According to vdW-DF-cx, a C-on-N substitution in cubic Sr₄CaB₃N₆ (Im3̄m) (site fraction 1/12) has a density of states within about 0.4 eV of the Fermi energy of 0.302 states/eV per atom.
At the r²SCAN+SOC level, the neutral H interstitial in cubic V₁₅Pt (Pm3̄m) (cell size N_atoms = 32) shows a density of states within about 0.4 eV of the Fermi energy of 1.225 states/eV per atom.
According to DFT (PBEsol), a neutral Ag-site vacancy in rhombohedral Ag₂PbMnCl₆ (R3̄) (cell size N_atoms = 30) has a total magnetization of the cell of 14 Bohr magnetons and a highest spin moment of any atom of 4.326 Bohr magnetons.
At the r2SCAN meta-GGA level, MnPt5Ni6 (Cmmm) (remark: doubtful) shows a mean atomic volume of 13.0 Å³/atom.
At the optB88-vdW level, Pd5Te (C2/m) (remark: doubtful: it includes the strain energy of another functional's geometry) shows a formation enthalpy of -0.13 eV/atom.
At the DFT (PBEsol) level, trigonal Hf₂ZrTiN₄ (P3m1) shows a compression modulus of 274 GPa.
According to r2SCAN meta-GGA, a Ni-on-B substitution in tetragonal Mg₃BN₃ (magnesium boron nitride) (P4/mmm) (site fraction 1/4) has an energy of substitution of 3.21 eV.
At the HISS level, tetragonal CaAg₂Al₂ (P4/nmm) shows a density of states within about 0.4 eV of the Fermi energy of 0.406 states/eV per atom.
At the optPBE-vdW level, orthorhombic BaAu₂GeTe₄(0 1 0) surface (I222) (4.0-Å-thick slab) shows a calculated band gap Eg of 1.27 eV.
According to DFT-LDA, a neutral Br-site vacancy in vacancy-ordered double perovskite cesium tellurium bromide (supercell size: 36 atoms, reference: pure elements) (remark: doubtful: it includes the strain energy of another functional's geometry) has an E_form of 2.06 eV.
According to OFR2, a Hf-on-Zr substitution (site 2 of 2) in hexagonal CaZr₃N₄ (P6₃/mmc) (site fraction 1/18) (remark: doubtful: it includes the strain energy of another functional's geometry) has an energy of substitution of -0.20 eV.
According to HSE12, a (101̄0) surface slab of K₂AlF₆ (thickness t ≈ 10 Å (ordered-cell indices), Na substitution at the outermost K sites) has a density of states within about 0.2 eV of the Fermi energy of 0.311 states/eV per atom.